DFT-r2SCAN gives the zirconium cobalt nitride Zr8Co2N (C2/m, monoclinic) (temperature: 300) (remark: without scattering by electrons; metallic, and in good metals electrons carry most of the heat; the lattice part leaves out scattering by electrons, so may be too high) a max. principal κ_L (300 K, BTE, r2SCAN) of 7.92 W/m-K, a r2SCAN-BTE orientationally averaged lattice thermal conductivity at 300 K in the isotopically pure limit of 6.00 W/m-K, a r2SCAN phonon thermal conductivity in the a direction at 300 K from Boltzmann transport theory of 4.73 W/m-K, a b-axis lattice thermal conductivity at 300 K from the Boltzmann transport equation with r2SCAN of 7.92 W/m-K and a c-axis phonon thermal conductivity κ_ph at T = 300 K (Boltzmann transport equation, r²SCAN meta-GGA) of 4.63 W/m-K.